Simulation summary

Au4Cu3 (Immm)
functional: r2SCAN meta-GGA
density: 15.48 g/cm³
mean distance to the nearest neighbour: 2.685 Å
lattice constant a: 2.821 Å
lattice constant b: 3.553 Å
lattice constant c: 20.94 Å
mean distance from the Cu site to its 12 nearest neighbours: 2.765 Å

MoCo4Ga3 (I4/mmm)
functional: PET-OMat-S (machine-learned potential)
volume: 12 Å³ per atom

La4P2SbSe (P2/m, No. 10)
functional: DFT (PBEsol)
volume: 29 Å³ per atom

BiCsSr (P4/nmm, No. 129), at 2 GPa
functional: HSE06 hybrid DFT
volume: 45 Å³ per atom

CoNi3 (P-6m2, No. 187)
functional: DFT (PBEsol)
volume: 10 Å³ per atom

CoPd2Sn (F-43m, No. 216)
functional: SevenNet-0 (machine-learned potential)
lowest optical phonon at the zone centre (negative if imaginary): 96.36 cm⁻¹

AgAlS2 (P3m1, No. 156), applied [1-100]–[0001] shear of +4.5%
functional: DFT-LDA
hole mass (harmonic mean over directions): 0.676 m_e
energy relative to the unstrained cell: 2.292 meV/atom
shear stress: 0.942 GPa

Mg2MnO6W (P21/c, No. 14), ferromagnetic configuration
functional: GAM
volume: 11 Å³ per atom

La2CdPtO6 (R-3), +1.2% uniaxial strain along [1-100]
functional: HSE06 hybrid DFT
lattice constant c: 13.58 Å
density: 8.212 g/cm³
mean distance to the nearest neighbour: 2.107 Å
shortest distance from La to its first shell of neighbours: 2.356 Å
longest distance from La to its first shell of neighbours: 2.665 Å
mean transverse strain: -0.458 %

Ge2O7PbTi (C2, No. 5), same cell size and shape as CaTiGe2O7
functional: HSE06 hybrid DFT
computed band gap: 3.6 eV

Al3Bi3Pd (I4mm, No. 107)
functional: r2SCAN meta-GGA
formation energy: 0.0 eV per atom

CoFe (C2/m, No. 12), biaxial ε_∥ = +3%, (001) plane
functional: PBEsol+DMFT
largest lasting moment of a d shell in the paramagnet: 0.824 μB
largest instantaneous moment of a d shell: 2.013 μB
mass enhancement of the quasiparticles: 1.899